When Ni replacing Al at the Σ9 (221) symmetric tilt boundary about [1-10] in CsCl-type NiAl (most favourable site, one antisite defect per 0.74 nm²) is calculated with r2SCAN, the shortest Ni-Ni distance from the antisite atom is 2.35 Å, the shortest Ni-Al distance from the antisite atom is 2.41 Å, the Bader charge of the Ni antisite atom is -0.61 e and the Voronoi volume of the Ni antisite atom is 12.2 Å³.
We ran r2SCAN on nickel substituted for aluminum at the coincidence-site-lattice (CSL) interface of NiAl(110) and Ru(0001) (most stable site, one antisite atom per 0.93 nm², matched at 8:15 surface cells, rotated by 30°, Ru strained by -0.2% and -2.2%) (remark: an idealized interface, with no sites tried inside the Ru) and found that its shortest Ni-Ni distance from the antisite atom is 2.50 Å, its shortest Ni-Al distance from the antisite atom is 2.56 Å, its Bader charge of the Ni antisite atom is -0.37 e and its Voronoi volume of the Ni antisite atom is 11.8 Å³.